Simulation summary

crystal	space group	functional	result
W3O6(P2O7)	P21/m	r²SCAN+U	magnetization 0.039 T; spin polarization of the density of states at the Fermi level 44 %
NdAu3Al7	R-3c	r²SCAN	formation energy from the elements -0.57 eV/atom
Mg5Ga	Amm2	r²SCAN	elastic stiffness constant C11 73.8 GPa; elastic stiffness constant C12 28.4 GPa; elastic stiffness constant C13 25.9 GPa; elastic stiffness constant C22 68.7 GPa; elastic stiffness constant C23 32.4 GPa; elastic stiffness constant C33 73.8 GPa
Co3W(PO4)6	P1	r²SCAN+U	average Bader charge of Co 1.94 e; average Bader charge of W 3.35 e; average Bader charge of P 3.90 e; average Bader charge of O -1.36 e